{"compound": "rock-salt YbS", "space_group": "Fm-3m", "method": "PET-OMat-S (machine-learned potential)", "highest phonon frequency at q = 0 for the cell used in the calculation [cm^-1]": 279.6}
{"compound": "Al3Ni", "space_group": "Pm-3m", "system": "(111) surface, 13.3 Å film", "method": "r2SCAN+rVV10", "remark": "doubtful: it includes the strain energy of another functional's geometry", "E_surf [J m-2]": 0.85}
{"compound": "RuMo3Si8 (ruthenium molybdenum silicide)", "space_group": "Cmmm", "system": "neutral Mo-site vacancy (site 1 of 2), 24-atom cell", "method": "DFT-PBEsol", "D(E) averaged from about 0.4 eV below to about 0.4 eV above E_F [states/eV per atom]": 0.366}
{"compound": "ZrNbCN", "space_group": "P4/mmm", "system": "neutral C vacancy, 32-atom cell", "method": "DFT-PBE", "mean outward NN displacement Δr around the defect [Å]": 0.076, "largest host-atom relaxation distance [Å]": 0.133}
{"compound": "rammelsbergite (nickel diarsenide)", "space_group": "Pnnm", "system": "(1 0 0) surface, 11.8 Å film", "method": "DFT-PBEsol", "average distance from each atom to its closest neighbor [Å]": 2.291, "slab thickness between the outermost nuclei [Å]": 11.23, "minimum nearest-neighbour distance [Å]": 2.241}
{"compound": "ordered Ga0.5Al0.5P0.5Sb0.5", "space_group": "R3m", "system": "(11-20) surface, 6.2 Å film", "method": "DFT-PBE", "valence band maximum below the vacuum level [eV]": 5.04}
{"compound": "aluminum chloride", "space_group": "R-3c", "system": "neutral Al-on-Cl antisite, 32-atom cell, Cl-rich", "method": "SevenNet-l3i5 (machine-learned potential)", "defect formation energy [eV]": 8.94}
{"compound": "delafossite YCuO2", "space_group": "R-3m", "experiment": "a = 3.533, c = 17.136 Å (delafossite)", "method": "DFT-PBEsol", "length of lattice vector a [Å]": 3.511, "lattice parameter c [Å]": 16.93, "ρ [g cm⁻³]": 5.082, "average distance from each atom to its closest neighbor [Å]": 1.922, "average distance d_avg from Y to the 6 nearest atoms [Å]": 2.268}
{"compound": "TiGeSb", "system": "(100) film, about 7 Å thick", "method": "DFT-PBE", "electron work function [eV]": 4.16}
{"compound": "fluorite-type titanium hydride", "system": "(1 1 1) surface, 7.7 Å film", "method": "DFT-PBEsol", "D(E) averaged from about 0.2 eV below to about 0.2 eV above E_F [states/eV per atom]": 0.755}
{"compound": "PtNiTe2 (platinum nickel telluride)", "space_group": "R3m", "system": "under +1% of biaxial strain in the (0001) plane", "method": "vdW-DF", "D(E) averaged from about 0.4 eV below to about 0.4 eV above E_F [states/eV per atom]": 0.536}
{"compound": "CoNiGeSi", "space_group": "P21", "system": "(001) surface, 9.2 Å film", "method": "DFT-PBE", "average distance from each atom to its closest neighbor [Å]": 2.337, "slab thickness between the outermost nuclei [Å]": 8.064, "minimum nearest-neighbour distance [Å]": 2.257}
{"compound": "ordered In0.2Ga0.4Al0.4As", "space_group": "R3m", "method": "PET-OMAD-S (machine-learned potential)", "G_Hill [GPa]": 32.65, "polycrystalline Young's modulus (Hill) [GPa]": 83.37, "polycrystalline Poisson's ratio ν (Hill average)": 0.277, "Vickers hardness H_V from an empirical formula [GPa]": 4.930, "aggregate compressional wave velocity V_P [km/s]": 4.719, "aggregate shear-wave velocity V_S [km/s]": 2.622}
{"compound": "LaI2", "space_group": "I4/mmm", "system": "sheet, 3 layers", "method": "PBE+D3(BJ)", "electron work function [eV]": 3.82}
{"compound": "intermetallic GdZn", "space_group": "Pm-3m", "method": "PET-OMat-S (machine-learned potential)", "formation energy per atom [eV/atom]": -0.37}
{"compound": "cubic zirconium nitride", "system": "(1 1 0) surface, 6.5 Å film", "experiment": "ZrN (Fm-3m): work function 3.9 eV", "method": "DFT-PBE", "electron work function [eV]": 2.99}